DFT results

Task: estimate the ωB97M-V/SMD//B3LYP-D4 with 12 explicit outer waters result for the reaction [Cu(C3H4N2)(OH)] + C3H3N2⁻ ⇌ [Cu(C3H3N2)2]⁻ + H2O in aqueous solution (ligand, in any protonation state: imidazole) (remark: this method missed its lab check; the method's mean absolute error on like measurements is 1.8 log units).
Answer: log10 K_assoc at T = 25 °C 4.4 and ΔG°_rxn(25 °C) -25.3 kJ/mol

Q: What does PBE0-D3(BJ)/SMD//B3LYP-D4 with 12 explicit outer waters give for [Fe(H2O)6]³⁺ + C2H3N3 ⇌ [Fe(C2H3N3)(H2O)5]³⁺ + H2O in water (ligand, in any protonation state: 1,2,3-triazole) (remark: the same calculation in ωB97M-V/SMD missed its lab check; the method's mean absolute error on like measurements is 2.2 log units)?
A: The log10 K_assoc at T = 25 °C is -1.2.

Q: What does PBE0-D3(BJ)/SMD//B3LYP-D4 with no outer waters give for the displacement of 2 H2O from [Zn(H2O)6]²⁺(aq) by C6H4O2²⁻(aq) to form [Zn(C6H4O2)(H2O)4](aq) (ligand, in any protonation state: catecholate) (remark: the same calculation in ωB97M-V/SMD missed its lab check; the method's mean absolute error on like measurements is 8.8 log units)?
A: The log10 K_assoc at T = 25 °C is 23.8.

Task: estimate the ωB97M-V/SMD//B3LYP-D4 with 12 explicit outer waters result for the substitution of NO3⁻ for H2O in aqueous [Ru(H2O)6]³⁺ to form [Ru(NO3)(H2O)5]²⁺ (ligand, in any protonation state: nitrate) (remark: this method missed its lab check; the method's mean absolute error on like measurements is 1.8 log units).
Answer: log10 K_assoc at T = 25 °C 1.5 and ΔG°_rxn(25 °C) -8.6 kJ/mol

Task: estimate the r2SCAN-D4/SMD//B3LYP-D4 with no outer waters result for the displacement of 4 H2O from [Zn(H2O)6]²⁺(aq) by C3H5NO2S²⁻(aq) to form [Zn(C3H5NO2S)(H2O)2](aq) (ligand, in any protonation state: L-cysteinate) (remark: the same calculation in ωB97M-V/SMD missed its lab check; the method's mean absolute error on like measurements is 8.8 log units).
Answer: log10 K_assoc at T = 25 °C 26.5

Task: estimate the ωB97M-V/C-PCM//B3LYP-D4 with no outer waters result for the aqueous equilibrium [Ga(H2O)6]³⁺ + C3H3N2⁻ ⇌ [Ga(C3H4N2)(OH)(H2O)4]²⁺ + H2O (ligand, in any protonation state: imidazole) (remark: the same calculation in ωB97M-V/SMD missed its lab check).
Answer: log10 K_assoc at T = 25 °C 37.8

Task: estimate the PBE0-D3(BJ)/SMD//B3LYP-D4 with 12 explicit outer waters result for the aqueous equilibrium [Mn(H2O)6]²⁺ + C2O4²⁻ ⇌ [Mn(C2O4)(H2O)4] + 2 H2O (ligand, in any protonation state: oxalate) (remark: the same calculation in ωB97M-V/SMD missed its lab check; the method's mean absolute error on like measurements is 2.2 log units).
Answer: log10 K_assoc at T = 25 °C 7.4

Q: What does ωB97M-V/SMD//B3LYP-D4 with 12 explicit outer waters give for the aqueous equilibrium [Cd(H2O)7]²⁺ + C2H7NO ⇌ [Cd(C2H7NO)(H2O)4]²⁺ + 3 H2O (ligand, in any protonation state: ethanolamine) (remark: this method missed its lab check; the method's mean absolute error on like measurements is 1.8 log units)?
A: The log10 K_assoc at T = 25 °C is 4.7 and the ΔG°_rxn(25 °C) is -26.9 kJ/mol.

Q: What does r2SCAN-D4/SMD//B3LYP-D4 with no outer waters give for [Mn(HO2)(H2O)5]⁺(aq) + HO2⁻(aq) ⇌ [Mn(HO2)2(H2O)4](aq) + H2O (ligand, in any protonation state: peroxide) (remark: the same calculation in ωB97M-V/SMD missed its lab check; the method's mean absolute error on like measurements is 8.8 log units)?
A: The log10 K_assoc at T = 25 °C is 8.2.

Task: estimate the ωB97M-V/SMD//B3LYP-D4 with 12 explicit outer waters result for the aqueous equilibrium [CdF2(H2O)4] + F⁻ ⇌ [CdF3(H2O)3]⁻ + H2O (remark: this method missed its lab check; the method's mean absolute error on like measurements is 1.8 log units).
Answer: log10 K_assoc at T = 25 °C 2.1 and ΔG°_rxn(25 °C) -12.2 kJ/mol

Q: What does r2SCAN-D4/SMD//B3LYP-D4 with no outer waters give for the aqueous complexation reaction [Au(H2O)4]³⁺ + Cl⁻ = [AuCl(H2O)3]²⁺ + H2O (remark: the same calculation in ωB97M-V/SMD missed its lab check; the method's mean absolute error on like measurements is 8.8 log units)?
A: The log10 K_assoc at T = 25 °C is 28.1.

Task: estimate the ωB97M-V/C-PCM//B3LYP-D4 with no outer waters result for the aqueous equilibrium [Ni(NH3)5(H2O)]²⁺ + NH3 ⇌ [Ni(NH3)6]²⁺ + H2O (remark: the same calculation in ωB97M-V/SMD missed its lab check).
Answer: log10 K_assoc at T = 25 °C 1.5